Computed values

compound	symmetry	case	theory	result
LiYP₂Se₆	R3, no. 146	-	HSE06	calculated least direct gap 2.68 eV
Ca₂CrReO₆	Fm3̄m, no. 225	-	r2SCAN	volume 11.4 Å³/atom
Hf(AsO₄)Cl	P4/nmm, no. 129	gap: HSE06, wavelength: 589, thickness: 500	r2SCAN with independent particles and HSE06's gap, at long wavelengths	long-wave refractive index by independent particles 1.78; long-wave birefringence by independent particles 0.039
CrMn₃Co₂Ge₂	P4̄m2, no. 115	-	r2SCAN	net moment 0.62 μB/atom